First-principles data

Task: estimate the r2SCAN result for the (0001) surface of FeCuO3 in R-3 (4.5 Å film) (remark: not the ground state; doubtful).
Answer: workfunction 5.17 eV

Task: estimate the PBEsol result for a (001) slab of LaIr$_4$Ge$_6$ (approximately 9 Å thick, indexed in the unit cell of the ordered structure).
Answer: workfunction 4.71 eV